## Sn-doped antipolar orthorhombic Pbca ZrO2 with 12.5% of the cation sites occupied by Sn, 0 GPa, Zr28Sn4O64 quasirandom supercell, single configuration
PBEsol results
remark: not checked against measurements
energy above the polar orthorhombic phase (Pca2_1): -8.0 meV per formula unit

## Si(110), with one H on each top Si atom, gain peak (mostly the Si-H stretch of SiH bonded to three Si; the higher in wavenumber of 2 such) in the infrared difference spectrum (after less before, reacting groups only, field normal to the surface, 20 cm-1 line width) of the step Si-H* + SiMe3(NMe2) → Si-SiMe3* + HNMe2, 1.3 nm² cell
r²SCAN+rVV10 results
remark: the product may have lower forms
harmonic frequency ω: 2220 cm-1

## cyclo-CH2CHCHCHCHCHCHCH adsorption structure on Cu(111)
r²SCAN+rVV10//rev-vdW-DF2 results
remark: the same calculation in rev-vdW-DF2 missed its lab check
formation energy relative to CH4(g) and H2(g): 9.29 eV

## gaseous GeO, name: germanium monoxide
ωB97M-V//ωB97X-D3(BJ) results
remark: not checked against measurements; unsure, as CCSD(T) disagrees
adiabatic ionisation potential (AIP): 10.70 eV

## non-crystalline In-Zn oxide of metal composition In:Zn = 1:1, O atom (bonded to 2 In and 2 Zn; 3.98 Å from the defect) at an O vacancy holding two H (charge 0; as two H on metals; the missing O was bonded to 4 In; nearest metals In at 2.1 Å, In at 2.2 Å, In at 2.2 Å, In at 2.3 Å and Zn at 3.5 Å)
HSE06 on r²SCAN geometries results
remark: such values missed their lab check; a learned potential made the glass
C_Q(¹⁷O): 2.89 MHz

## rearranged amorphous SiO2 with free OH groups after adsorption of 0.7 HCl/nm², removal of one surface atom as H2O(g), surface unit cell of 1.45 nm²
RPBE//r²SCAN+rVV10 results
remark: not checked against measurements; a rebuilt layer, which a real surface needn't reach; an upper bound; one patch of a glass that a learned potential made
E_removal (easiest site found, any ligands from the surface): 3.78 eV

## amorphous multicomponent oxide with In, Ga and Zn cations in a mole ratio of 2:1:2, O atom (bonded to 2 In and 1 Zn; 2.39 Å from the defect) at interstitial H (charge -1; as H on metal; nearest metals Zn at 1.7 Å, In at 1.8 Å, In at 2.4 Å, In at 3.1 Å and Zn at 3.6 Å)
LAK on r²SCAN geometries results
remark: such values missed their lab check; a learned potential made the glass; usually not the lowest form at this charge
C_Q(¹⁷O): 3.54 MHz

## ZB AsGa, interstitial C, charge 0, spin 1, about Cs symmetry, nucleus: As with 1 C at 1.84 Å and 2 Ga at 2.41 Å, 1.84 Å from the atom with the most spin
HSE06 results
⁷⁵As NQCC: 87.5 MHz
η: 0.03
atomic spin population (Voronoi partitioning): 0.643 electrons
integrated s spin density inside the atomic PAW sphere: 0.007 electrons
PAW-sphere p spin population of the atom: 0.300 electrons
integrated d spin density inside the atomic PAW sphere: 0.015 electrons

## Cu2O(100) with 5.6 bridging OH/nm² (model of native copper oxide), reaction Ta(NMe2)5 → Ta(NMe2)4* + NMe2* (with further changes of bonds; Ta(NMe2)5 = pentakis(dimethylamido)tantalum), 1.43 nm² surface unit cell
r²SCAN+rVV10 results
remark: the saddle may be that of another motion
atoms-in-molecules (AIM) charge of the reacting Cu atom at the transition state: 0.53 e
atoms-in-molecules (AIM) charge of the reacting O atom at the transition state: -1.25 e
atoms-in-molecules (AIM) charge of the reacting Ta atom at the transition state: 2.69 e
atoms-in-molecules (AIM) charge of the reacting N atom at the transition state: -1.12 e

## gas-phase dissociation Ru(allyl)Cl(CO)2⁻ → RuCl(CO)2 + allyl⁻
ωB97M-V//ωB97X-D3(BJ) results
remark: not checked against measurements
E_diss at 0 K: 3.74 eV

## sinoite (N2OSi2), K incorporated on the Si sublattice
DD-RSH-CAM results
remark: the carriers may be the host's own; a charge may not be stable; the host's gap may be too wide
(2+/3+) level relative to the valence band maximum: 1.11 eV
(2+/3+) level's depth below the conduction band minimum: 7.00 eV

## gaseous IrI2, name: iridium diiodide
ωB97X-D3(BJ) results
net atomic charge of iridium in the Hirshfeld scheme: 0.12 e
net charge on each I atom from Hirshfeld population analysis: -0.06 e
integrated spin density on the Ir atom (Hirshfeld partitioning): 2.27
integrated spin density on each I atom (Hirshfeld partitioning): 0.37

## low-density amorphous InGaZnO4 (5.24 g/cm³), In atom (bonded to 5 O at 2.01 to 2.51 Å), defect-free, melt-quenched sample 6
r2SCAN results
remark: such values missed their lab check, which had only other elements; a learned potential made the glass
¹¹⁵In quadrupolar coupling constant C_Q: 284 MHz
quadrupole asymmetry parameter η: 0.32

## CH3NHCH2 on Co(0001)
optB88-vdW//rev-vdW-DF2 results
remark: the same calculation in rev-vdW-DF2 missed its lab check
formation energy (gas-phase references: CH4, NH3, H2): 1.33 eV

## conversion of B(NH2)2(NHB(OH)(NH2)) and H2O into B(NH2)3 and B(OH)2(NH2) in water, 1 M undissociated species in pure water, implicit solvent only
ωB97M-V/SMD//B3LYP-D4 results
remark: checked against only a few measurements
Δ_rG(25 °C): -40.1 kJ/mol
reaction energy (electronic, no ZPE or thermal corrections): -17.8 kJ/mol

## pristine Mo(110), reaction MoCp2H2 → MoH(C5H5)2* + H* (MoCp2H2 = bis(cyclopentadienyl)dihydridomolybdenum) at a full inhibitor layer of bis(dimethylamino)dimethylsilane (bound by SiMe2(NMe2)2 → SiC6H17N2* + ½ H2; 2.0 per nm²), 1.54 nm² surface unit cell
optB88-vdW//r²SCAN+rVV10 results
remark: not checked against measurements; from a constrained structure, not a true saddle; the inhibitors move aside, over an unknown barrier; the top may be a constrained point on the way into the layer
apparent barrier (transition state vs. separated reactants): 0.80 eV
ΔE_TS, inhibited minus uninhibited surface, each at its best site: 3.55 eV

## polar orthorhombic (space group No. 29) Hf0.5Zr0.5O2 co-substituted with Y (6.25% of cation sites) and Ga (6.25% of cation sites) plus compensating O-site vacancies (3.12% of O sites), mechanically free, single Hf14Zr14Y2Ga2O62 SQS, monodomain, long axis as 1, polarization as 3, sign of P taken from the fluorite reference
r2SCAN results
remark: not checked against measurements
piezoelectric tensor element e33: -0.94 C m⁻²
piezoelectric tensor element e31: -1.11 C m⁻²
piezoelectric tensor element e32: -1.58 C m⁻²
piezoelectric tensor element e15: -0.02 C m⁻²
piezoelectric tensor element e24: 0.71 C m⁻²

## gaseous Nb(OMe)3, name: trimethoxoniobium
ωB97M-V without VV10//ωB97X-D3(BJ) results
remark: not checked against measurements
mean static electronic polarizability ⟨α⟩: 17.0 Å3

## the gas-phase dissociative ionization e⁻ + RhCp(C2H4)(CO) → RhCp(CO) + C2H4⁺ + 2 e⁻
B2GP-PLYP-D3(BJ)//ωB97X-D3(BJ) results
remark: not checked against measurements; a ground state's spin is unsure
thermochemical threshold at 0 K: 12.46 eV

## aqueous conversion of [Cu(C2H7NO)2(H2O)2]²⁺ (octahedral, doublet, ligand bound by 2 alcohol OH and 2 amine N, protonated at coordinated alcohol O ×2) to [Cu(C2H7NO)2(H2O)3]²⁺ (octahedral, doublet, ligand bound by 1 alcohol OH and 2 amine N, protonated at alcohol O and coordinated alcohol O), balanced by liquid water; ligand, in any protonation state: ethanolamine
r²SCAN-D4/SMD//B3LYP-D4 with no outer waters results
remark: not checked against measurements
ΔG°(25 °C): 11.0 kJ/mol

## interstitial hydrogen in amorphous indium gallium zinc oxide (In:Ga:Zn = 2:3:1)
DD-PBE0 results
remark: a learned potential made the glass; the activation energy is too high, to judge by measurements
σ_Em,LR over samples, from the deepest site, q = +1: 0.08 eV

## bare TiN(100), surface Ti atom (bonded to 5 N, and to O of the adsorbate; 0.1 Å below the adsorbate-free surface's top heavy atom; one of 4 alike) beside intact adsorbed Mo(CO)6, coverage 0.86 per nm²
RPBE ΔSCF on r²SCAN+rVV10 geometries results
remark: its lab check passed, but had no case like this; its calibration, in a metal, may not carry over
Ti 2p3/2 core-level binding energy relative to E_F (calibrated against one experimental peak): 454.92 eV

## the reaction cyclo[CH(CH3)CH2CH2CH2CH2]* → cyclo[C(CH3)CH2CH2CH2CH2]* + H* on Al/Sc-terminated Al3Sc(111)
rev-vdW-DF2 results
transition-state C–H bond length for the bond being broken: 1.94 Å
imaginary frequency of the transition state (magnitude, rigid slab): 375 cm-1
net QTAIM charge on the adsorbate in the transition state: -0.95 e
ZPE correction to E_a,fwd: -0.23 eV

## two-atom system of uncharged As and Br in free space, lowest electronic state found, classical scattering, repulsive part of the potential, vs. center-of-mass energy
scalar-relativistic LDA results
remark: not checked against measurements
diffusion cross section at 100 eV: 4.18 Å²
diffusion cross section at 300 eV: 2.55 Å²
diffusion cross section at 1000 eV: 1.41 Å²
diffusion cross section at 3000 eV: 0.734 Å²